Simulation summary

optB88-vdW predicts that Pb substituting for Zr in ZrMoN2 (space group P3m1) (1 in 9) (remark: doubtful: it includes the strain energy of another functional's geometry) has a substitution energy of 4.87 eV.
MACE-MPA-0+D3(BJ) (machine-learned potential) gives the point defect Pb_Al (site 3 of 4) in kyanite (Al₂SiO₅) (substituted fraction x = 1/8) a substitution energy of 7.60 eV.
PBEsol gives Co substituting for Ru in marcasite-type RuSb2 (space group Pnnm) (1 in 8) a substitution energy of 0.33 eV.
PBEsol+D3(BJ) predicts that the point defect Ga_Pb in 2H-lead iodide (biaxial ε∥ = -0.75% on (0001), doping level 1/9) (remark: doubtful: it includes the strain energy of another functional's geometry) has a substitution energy of 1.13 eV.
PBE+D3(BJ) gives the point defect I_Te in WSTe (space group #187) (substituted fraction x = 1/8) (remark: doubtful) a substitution energy of 0.64 eV.
r2SCAN gives the point defect W_Ti in α2-Ti₃Ga (substituted fraction x = 1/18) a substitution energy of 0.47 eV.
LDA predicts that the point defect Cu_Co in nickel cobalt oxide (NiCoO₂) (space group #166) (substituted fraction x = 1/7) (remark: doubtful: it includes the strain energy of another functional's geometry) has a substitution energy of 1.90 eV.
r2SCAN predicts that the point defect B_Ga in wurtzite gallium nitride (space group #186) (substituted fraction x = 1/18) (remark: doubtful: it includes the strain energy of another functional's geometry) has a substitution energy of 0.51 eV.
r2SCAN gives the point defect Zr_Ti in titanium tantalum silicide (TiTaSi₄) (space group #22) (substituted fraction x = 1/6) a substitution energy of 0.21 eV.
SevenNet-l3i5 (machine-learned potential) gives the point defect F_N in ordered Ti₀.₅Zr₀.₅N (space group #166) (substituted fraction x = 1/14) a substitution energy of -0.37 eV.
MACE-MPA-0 (machine-learned potential) predicts that the point defect Sb_Ge in antifluorite magnesium germanide (space group #225) (substituted fraction x = 1/8) has a substitution energy of -0.05 eV.
r2SCAN gives In substituting for Cd (site 1 of 4) in Cd6SSe5 (space group R3) (1 in 12) a substitution energy of 1.05 eV.
PET-OMat-S (machine-learned potential) gives Ag substituting for Au (next to 4 Au and 8 Pt) in Pt5Au3 (space group I4/mmm) (1 in 12) a substitution energy of -0.18 eV.
r2SCAN predicts that the point defect Ag_Pt in Pt-Cu-Al compound PtCuAl₃ (space group #156) (biaxial ε∥ = +2% on (0001), doping level 1/9) has a substitution energy of 2.95 eV.
SevenNet-l3i5 (machine-learned potential) predicts that the point defect Mn_Cu in Rh-Cu-Al compound RhCuAl₄ (space group #97) (substituted fraction x = 1/4) has a substitution energy of 0.20 eV.
LAK predicts that the point defect Re_W in NbWS₂Te₂ (space group #187) (substituted fraction x = 1/4) (remark: doubtful: it includes the strain energy of another functional's geometry) has a substitution energy of 1.25 eV.